Calculated properties

Zr2CoNiPd2Ge3 in Amm2 | HSE12s (remark: doubtful: the cell and its end members may not have kept one structure) | Zr2CoPd3Ge3–Zr2CoNi3Ge3 mixing energy (Amm2 endmembers as reference) 20.32 meV per atom